orthorhombic SrAl4Ga2 (Pmm2, orthorhombic) was studied in MACE-MPA-0 (machine-learned potential), where its highest Γ-point phonon frequency of the simulation cell equals 338.1 cm-1.
The (11-20) face of trigonal SrMg2As2 (P-3m1, trigonal) (film 17.6 angstroms in thickness) was studied in HSE06 hybrid DFT, where its calculated lowest direct band-gap energy E_dir equals 1.951 eV.
Within r2SCAN+rVV10+SOC, a tellurium substitutional on antimony in rhombohedral CdGaSbSe (R3m, rhombohedral) (site fraction 1/13) (remark: doubtful: it includes the strain energy of another functional's geometry) is found to have a substitution energy E_sub of 0.26 eV.
Within HSE06 hybrid DFT, a (10-10)-oriented slab of LaRhGa (thickness: approx. 12 Å, indexing: ordered cell, substitution: Y for outermost La) is found to have a work function Φ of 3.00 eV.
Within AM05, a neutral vacant tantalum site (next to 8 Ru, 4 Ta and 2 Ti) in orthorhombic TiTaRu2 (Cmmm, orthorhombic) (24 atoms per supercell, pure elements as reference) (remark: doubtful: it includes the strain energy of another functional's geometry) is found to have an E_f of 1.78 eV.
Within HSE03, tetragonal MgAg2Cu (I4/mmm, tetragonal) is found to have a calculated E_gap of 0.00 eV.
Within SOGGA11, a neutral interstitial helium atom in rhombohedral PdRhSe3 (R-3, rhombohedral) (30 atoms per supercell, pure elements as reference) (remark: doubtful: it includes the strain energy of another functional's geometry) is found to have an E_f of 1.21 eV.
The (110) surface of Cd2OSe (Cmc21) (3.6 Å film) was studied in DFT (PBEsol), where its CBM depth below vacuum equals 3.93 eV.
Experimentally, MnRh (tetragonal CuAu (L1_0) type, P4/mmm) has an ordered moment of 2.3 μB (for Mn, 77 K, neutron diffraction). cubic MnRh (Pm-3m, cubic) was studied in BEEF-vdW, where its DOS near EF (about ±0.4 eV) equals 0.772 states/eV per atom, its spin polarization ratio near the Fermi energy equals 71.69 % and its maximum spin magnetic moment on a single atom equals 3.439 μ_B.
Within DFT (PBEsol), Sn substituting for Ga (site 1 of 3) in FeGa (R-3m) (1 in 13) is found to have a DOS near EF (about ±0.4 eV) of 0.766 states/eV per atom, a spin polarization ratio near the Fermi energy of -40.03 %, a total spin moment ms of the cell of 23.5 μ_B and a maximum spin magnetic moment on a single atom of 2.147 μ_B.
A (110)-oriented slab of IrRh4 (approx. thickness: 8 Å, orientation: {210} (parent cubic basis)) was studied in DFT (PBEsol), where its DOS near EF (about ±0.2 eV) equals 1.423 states/eV per atom.
A neutral vacant tantalum site in rhombohedral Ti2TaRu4Al (R3m, rhombohedral) (32-atom supercell) was studied in LAK, where its DOS near EF (about ±0.4 eV) equals 0.461 states/eV per atom.
A neutral Cu vacancy (site 1 of 4) in Cu9ZnGa2 (P4/mmm) (48-atom cell, from the pure elements) was studied in DFT (PBEsol), where its E_f equals 1.07 eV.
cubic ordered Nb3Te0.5S0.5 (Pm-3, cubic) was studied in HSE06 hybrid DFT, where its atomic volume equals 16.9 Å³ per atom.
Within WC, a (10-10)-oriented slab of Ti2NiAl3 (thickness: approx. 9 Å, indexing: ordered cell, substitution: Si for outermost Al) is found to have a DOS near EF (about ±0.2 eV) of 0.957 states/eV per atom, a spin polarization ratio near the Fermi energy of -8.21 % and a maximum spin magnetic moment on a single atom of 0.639 μ_B.
Within HISS, an yttrium substitutional on barium (9-fold site) in hexagonal Ba5Al5P (P-6m2, hexagonal) (site fraction 1/15) is found to have a DOS near EF (about ±0.4 eV) of 0.283 states/eV per atom.
Np substituting for U in UH2O4 (Cmce) (1 in 8) was studied in DFT (PBEsol), where its substitution energy E_sub equals 1.51 eV.
A neutral vacant molybdenum site (next to 1 C and 2 N) in monoclinic Ti5Mo3C2N2 (C2, monoclinic) (36-atom supercell) was studied in DFT-LDA, where its DOS near EF (about ±0.4 eV) equals 0.634 states/eV per atom.
The (010) surface of SrZnO2 (Pna21) (10.8 Å film) was studied in DFT (PBEsol), where its valence band maximum below the vacuum level equals 4.06 eV.
A neutral vacant germanium site (site 3 of 3) in tetragonal La2MnAu3Ge4 (P-4m2, tetragonal) (30 atoms per supercell, pure elements as reference) was studied in DFT (PBEsol), where its E_f equals 1.82 eV.
The (11-20) face of rhombohedral Ti2PdN (R-3m, rhombohedral) (film 4.4 angstroms in thickness) was studied in r2SCAN meta-GGA, where its mean nearest-neighbor separation equals 2.154 Å, its film thickness t from the outermost nuclear positions equals 2.894 Å and its shortest interatomic distance equals 1.937 Å.
Within r2SCAN meta-GGA, a neutral platinum-on-palladium antisite defect in tetragonal Pt2PdAl (P4/mbm, tetragonal) (32-atom supercell) is found to have a DOS near EF (about ±0.4 eV) of 0.586 states/eV per atom.
monoclinic SrNiSi2 (P21/m, monoclinic) was studied in HSE06 hybrid DFT, where its calculated E_gap equals 0.00 eV.
tetragonal Ta2Ru5Co (P4/mmm, tetragonal) was studied in r2SCAN meta-GGA, where its lattice parameter a equals 3.842 Å and its lattice parameter c equals 7.630 Å.
Within DFT (PBEsol), the (110) surface of Ba2AuSb (Fm-3m) (14.3 Å film) is found to have a valence band maximum below the vacuum level of 3.12 eV.
Within DD-PBE0, a zinc substitutional on thallium (4-fold site) in monoclinic Tl4ZrS4 (C2/m, monoclinic) (site fraction 1/12) (remark: doubtful: the moment doesn't fit the electron count, so bands are partly filled on this k-mesh) is found to have a calculated largest energy gap near the Fermi level of 1.563 eV, a calculated HOMO-LUMO energy gap ΔEHL of 0.000 eV, a total spin moment ms of the cell of 0.500 μ_B and a maximum spin magnetic moment on a single atom of 0.066 μ_B.
rhombohedral CsRbHCl (R3m, rhombohedral) was studied in PBEsol+D3(BJ), where its lowest zone-center optical phonon frequency (negative if imaginary) equals 57.19 cm-1.
Within HSE06 hybrid DFT, a phosphorus substitutional on nitrogen in orthorhombic Zr4AlN2 (Cmcm, orthorhombic) (P doping level: 25%) is found to have a DOS near EF (about ±0.4 eV) of 0.321 states/eV per atom.
Within DFT (PBEsol), tetragonal Pd3Al (I4/mcm, tetragonal) (remark: without LO-TO splitting) is found to have a highest optical phonon frequency at Γ of 318 cm-1.
Within HSE06 hybrid DFT, a (101)-oriented slab of RbIF (thickness: approx. 8 Å, indexing: ordered cell, substitution: Na for outermost Rb) is found to have a CBM depth below vacuum of 3.44 eV.
Within DFT (PBEsol), the (010) surface of HgZn4S3Te2 (Cm) (6.1 Å film) is found to have a calculated lowest direct band-gap energy E_dir of 1.744 eV.
orthorhombic Ir5RhAl6 (Cmmm, orthorhombic) was studied in HISS, where its calculated E_gap equals 0.00 eV.